Computed values

crystal; symmetry; theory; result
LiNiAcF6; #149; r²SCAN+U; "effective density of valence states at 300 K 1.4e+21 per cm³; distance to the next valence band of its spin 0.00 eV; distance to the valence top of the other spin 0.15 eV"
Sr2Mg3ZnGe4; #115; DFT-r2SCAN; "unscreened plasma energy of free electrons 4.78 eV; least unscreened plasma energy over polarisations 0.72 eV; lowest plasmon 12.81 eV; sunlight absorbed by an opaque piece 47 %; daylight through a 10 nm film 29 %; width of hyperbolic range 1.11 eV"
Nb3AuGa2; Cmmm; DFT-r2SCAN; "plasma frequency 4.79 eV; rms Fermi velocity 6.47 ×10⁵ m/s; resistivity times mean free path 14.8 ×10⁻¹⁶ Ω m²; lowest plasma frequency 3.06 eV; highest plasma frequency 5.75 eV; resistivity times mean free path along best axis 11.1 ×10⁻¹⁶ Ω m²"
Sr3Pt4Ga4; #217; DFT-r2SCAN; "nearest neighbours (Pt–Ga) 2.42 Å; nearest neighbours (Sr–Ga) 3.21 Å"